First-principles data

bare Mo(110) surface, bis(ethylcyclopentadienyl)ruthenium adsorbed on a full inhibitor layer of bis(dimethylamino)dimethylsilane (bound by SiMe2(NMe2)2 → SiC6H17N2* + ½ H2; 2.0 per nm²), less one molecule per cell,, 1.54 nm² periodic slab model | r2SCAN+rVV10 | minimum C(molecule)–Mo(surface) distance 2.21 Å | minimum Ru(molecule)–Mo(surface) distance 2.45 Å | precursor Ru height above the top non-hydrogen atom of the undisturbed layer -2.6 Å | q_Bader of the adsorbed molecule -1.70 e